Calculated properties

Calculations on In₃AgP₂Te₂ (P4̄m2) with r²SCAN yield a net magnetization of 0.00 Bohr magnetons per atom.